Calculated properties

Crystal; Symmetry; Theory; Result
β-NaFeO2-type ZnGeN2; -; G0W0@r2SCAN (with r2SCAN's spin-orbit coupling added); "calculated least direct gap by G0W0 with spin-orbit coupling 3.40 eV; calculated excess of the least direct gap over the band gap by G0W0 with spin-orbit coupling 0.00 eV"
LuCu6Ta7O22; C2; r2SCAN meta-GGA; "shear modulus 68 GPa; Young's modulus 183 GPa"
BaB6; Pm-3m; r2SCAN with spin-orbit coupling; inversion energy by r2SCAN (negative if inverted) 0.03 eV
Te4S; C2; r2SCAN+rVV10; energy of formation 0.01 eV/atom
Ta6V3O11; P-3m1; r2SCAN+U; "shear modulus 131 GPa; Young's modulus 327 GPa"
Lu2Cu3Zn8Al6; R-3m; r2SCAN meta-GGA; volume 15.2 Å³/atom
NaLiYScSeS3; R3m; r2SCAN meta-GGA; energy of formation -2.02 eV/atom
CoBO3; R-3c; GLLB-SC; calculated band gap in GLLB-SC 1.58 eV